rev-vdW-DF2 predicts that the surface reaction cyclo[C(C(C)(CH2))CCC(CH3)(O)CHCH](a) → cyclo[C(C(C)(CH))CCC(CH3)(O)CHCH](a) + H(a) on the Ru(10-11) facet has a stretched C-H bond length in the TS geometry (bond breaking) of 1.60 Å, a magnitude of the imaginary frequency at the transition state in the rigid-slab approximation of 936 cm^-1, a transition-state net Bader charge of the adsorbate of -2.08 e and a zero-point vibrational energy correction to the forward reaction barrier of -0.17 eV.